Computed values

compound & symmetry & method & estimated energy of Ce³⁺'s 5d-4f emission [eV] \\
\hline
Ca3MgTe4 & Cmmm & an estimate of Ce³⁺'s light (r2SCAN+U ΔSCF and a learned potential's force constants, scaled to measurement) & 2.36 \\